{"compound": "PbZrSr2O6", "space_group": "#14", "method": "DFT (LDA)", "calculated smallest valence-to-conduction band gap at the same k-point [eV]": 2.359}
{"compound": "half-Heusler TiNiGe", "space_group": "F-43m", "system": "+1.6% uniaxial strain along [111]", "method": "HSEsol", "calculated smallest valence-to-conduction band gap at the same k-point [eV]": 1.742, "hole conductivity effective mass (directional harmonic mean) [m0]": 0.729, "energy relative to the unstrained structure [meV atom⁻¹]": 2.987, "uniaxial stress (+ tensile, − compressive) [GPa]": 4.327}
{"compound": "TaIn2PO8", "space_group": "#65", "system": "pressure: 6 GPa", "method": "hybrid DFT (HSE06)", "calculated smallest valence-to-conduction band gap at the same k-point [eV]": 3.168}
{"compound": "SiSb4Te7", "space_group": "P-3m1", "system": "+1.2% biaxial strain in the (0001) plane", "method": "HSE12s", "calculated smallest valence-to-conduction band gap at the same k-point [eV]": 0.440}
{"compound": "LiCd2AlSe4", "space_group": "I-4", "method": "DFT (r2SCAN)", "calculated smallest valence-to-conduction band gap at the same k-point [eV]": 2.209}
{"compound": "Sr2Cu2ZnO2S2", "space_group": "I4/mmm", "method": "r²SCAN0", "calculated smallest valence-to-conduction band gap at the same k-point [eV]": 3.419}
{"compound": "KCNO", "space_group": "#57", "method": "HSE06@PBE", "calculated smallest valence-to-conduction band gap at the same k-point [eV]": 6.243}
{"compound": "C6Br4O6Ru2", "space_group": "C2/m", "system": "at 8 GPa", "method": "HSE06+D3", "calculated smallest valence-to-conduction band gap at the same k-point [eV]": 3.397}